First-principles data

Calculations on BaSrZrTiN4 (P4mm) with DFT (r2SCAN) yield a magnetic moment of 0.00 μB per atom. With DFT (r2SCAN), we obtain for the (100) facet of IrNi2 (Cmcm, no. 63) (slab: large) an adsorption energy of H2O by r2SCAN of -0.70 eV, an adsorption energy of NH3 by r2SCAN of -1.00 eV and an adsorption energy of H2O less that of NH3 by r2SCAN of 0.29 eV.